Simulation summary

* MgLi5 (P-62m): HSE06 density of states N(E) averaged over approximately E<sub>F</sub> ± 0.2 eV 0.373 states/eV per atom
* InPdSr (P-62m, #189): MS0 (remark: doubtful) density of states N(E) averaged over approximately E<sub>F</sub> ± 0.2 eV 0.505 states/eV per atom